DFT results

With DFT (r2SCAN), we obtain for an In atom (bonded to 5 O; to 6 O without the defect; 2.87 Å from the defect) at an O vacancy holding one H (charge -1; as H on metal; the missing O was bonded to 2 In and 1 Ga; nearest metals In at 1.6 Å, In at 2.0 Å, In at 2.9 Å, In at 3.5 Å and Ga at 3.5 Å) in low-density a-InGaZnO4 model with ρ = 5.24 g·cm⁻³ (remark: not checked against measurements; a learned potential made the glass; metals trap two of the electrons, and in HSE06 such forms are almost never as stable as charge +1; without the cell's charged background, about 0.2 eV higher per unit of positive charge; with the core hole its sign may differ) an initial-state In 1s binding energy relative to the average for indium in the defect-free film of 0.56 eV and an In 1s binding energy shift in the initial-state approximation, relative to the same atom without the defect of 0.55 eV.